Calculated properties

lead manganese selenide Pb4MnSe5 [No. 166]
functional: hybrid DFT (HSE06)
theoretical band gap: 0.6 eV